Computed values

* Er₂AlSi₂ (Immm): r2SCAN meta-GGA reflectance (450 nm) 49 %, reflectance (550 nm) 50 %, reflectance (633 nm) 51 %, reflectance (650 nm) 52 %
* CoNi (Pnma): r2SCAN meta-GGA reflectance (450 nm) 68 %, reflectance (550 nm) 69 %, reflectance (633 nm) 70 %, reflectance (650 nm) 71 %
* full-Heusler Pd₂HfIn: r2SCAN meta-GGA reflectance (450 nm) 37 %, reflectance (550 nm) 31 %, reflectance (633 nm) 49 %, reflectance (650 nm) 53 %
* Mg2In8Bi (P4/mmm): r2SCAN meta-GGA reflectance (450 nm) 86 %, reflectance (550 nm) 86 %, reflectance (633 nm) 86 %, reflectance (650 nm) 86 %
* TaWIr₆ (P4/mmm): r2SCAN meta-GGA reflectance (450 nm) 64 %, reflectance (550 nm) 62 %, reflectance (633 nm) 59 %, reflectance (650 nm) 59 %
* Ca₅Zn₄In (P4/mmm): r2SCAN meta-GGA reflectance (450 nm) 58 %, reflectance (550 nm) 55 %, reflectance (633 nm) 49 %, reflectance (650 nm) 50 %
* La2Pt4Zn3Al (P-4m2): r2SCAN meta-GGA reflectance (450 nm) 49 %, reflectance (550 nm) 48 %, reflectance (633 nm) 59 %, reflectance (650 nm) 60 %
* Y₆Sb₂Te₃S (C2/m): r2SCAN+rVV10 reflectance (450 nm) 30 %, reflectance (550 nm) 26 %, reflectance (633 nm) 25 %, reflectance (650 nm) 25 %
* CaRh2In (Fm-3m): r2SCAN meta-GGA reflectance (450 nm) 48 %, reflectance (550 nm) 54 %, reflectance (633 nm) 52 %, reflectance (650 nm) 50 %
* Sc₄PdSnO (Cmcm): r2SCAN meta-GGA reflectance (450 nm) 44 %, reflectance (550 nm) 50 %, reflectance (633 nm) 50 %, reflectance (650 nm) 49 %
* Y3AuIn2 (P4/mmm): r2SCAN meta-GGA reflectance (450 nm) 56 %, reflectance (550 nm) 54 %, reflectance (633 nm) 55 %, reflectance (650 nm) 56 %
* NaZn13-type LaCo₁₃: r2SCAN meta-GGA reflectance (450 nm) 58 %, reflectance (550 nm) 55 %, reflectance (633 nm) 60 %, reflectance (650 nm) 60 %
* Nb₂Ni₂Ru (P4/mbm): r2SCAN meta-GGA reflectance (450 nm) 61 %, reflectance (550 nm) 58 %, reflectance (633 nm) 56 %, reflectance (650 nm) 56 %
* Zr3Au2 (P4/mmm): r2SCAN meta-GGA reflectance (450 nm) 46 %, reflectance (550 nm) 55 %, reflectance (633 nm) 60 %, reflectance (650 nm) 61 %
* CaYPd₄Ga₂ (P-6m2): r2SCAN meta-GGA reflectance (450 nm) 43 %, reflectance (550 nm) 48 %, reflectance (633 nm) 64 %, reflectance (650 nm) 66 %
* Sc₃HfIr₁₂ (P4/mmm): r2SCAN meta-GGA reflectance (450 nm) 43 %, reflectance (550 nm) 63 %, reflectance (633 nm) 64 %, reflectance (650 nm) 63 %
* V₃Rh₇ (C2/m): r2SCAN meta-GGA reflectance (450 nm) 73 %, reflectance (550 nm) 72 %, reflectance (633 nm) 71 %, reflectance (650 nm) 71 %
* Sr₂Pd₃GaSn₄ (P-4m2): r2SCAN meta-GGA reflectance (450 nm) 44 %, reflectance (550 nm) 58 %, reflectance (633 nm) 63 %, reflectance (650 nm) 63 %
* KI4 (P1): r2SCAN+rVV10 reflectance (450 nm) 24 %, reflectance (550 nm) 28 %, reflectance (633 nm) 31 %, reflectance (650 nm) 32 %
* Cu3As (I-43d): r2SCAN meta-GGA reflectance (450 nm) 48 %, reflectance (550 nm) 53 %, reflectance (633 nm) 56 %, reflectance (650 nm) 57 %
* VRuRhPt (Pmmm): r2SCAN meta-GGA reflectance (450 nm) 75 %, reflectance (550 nm) 73 %, reflectance (633 nm) 70 %, reflectance (650 nm) 70 %
* IrAl₆Ge₂ (P-62m): r2SCAN meta-GGA reflectance (450 nm) 65 %, reflectance (550 nm) 62 %, reflectance (633 nm) 60 %, reflectance (650 nm) 59 %
* YCu₂Zn₂ (P4/nmm): r2SCAN meta-GGA reflectance (450 nm) 44 %, reflectance (550 nm) 74 %, reflectance (633 nm) 81 %, reflectance (650 nm) 81 %
* Y₂PdAs₂ (P6₃mc): r2SCAN meta-GGA reflectance (450 nm) 40 %, reflectance (550 nm) 41 %, reflectance (633 nm) 49 %, reflectance (650 nm) 50 %